Simulation summary

1. Ag3SbS4 (Pmn2_1, orthorhombic): HSE06, with r²SCAN's spin-orbit correction calculated photodiode E_g 1.18 eV
2. SnS2 (P21/c): HSE06, with r²SCAN's spin-orbit correction calculated photodiode E_g 3.07 eV